Q: What does HSE06 on r2SCAN geometries give for an O atom (of a hydroxyl; neighbours Zn at 1.94 Å (which has 4 O), In at 2.11 Å (5 O); H at 0.990 Å; 0.99 Å from the defect) at interstitial H (charge +1; as a hydroxyl; nearest metals Zn at 2.5 Å, In at 2.6 Å, Ga at 2.9 Å, Zn at 2.9 Å and Zn at 3.1 Å) in amorphous InGaZnO4 (cooled at 3 K/ps) (remark: such values missed their lab check; a learned potential made the glass; includes a lasting rearrangement of the glass)?
A: The ¹⁷O quadrupolar coupling constant C_Q is -4.68 MHz and the asymmetry η<sub>Q</sub> of the quadrupole coupling tensor is 0.50.